At the rev-vdW-DF2 level, CCHC(C)CHO adsorbed on the Ru(10-11) surface shows a minimum adsorbate–surface C–Ru distance of 2.01 Å, a minimum adsorbate–surface O–Ru distance of 2.14 Å, a longest C-C bond length in the adsorbate of 1.48 Å, a d_C–H of the adsorbed species of 1.10 Å and a d_C–O of the adsorbed species of 1.29 Å.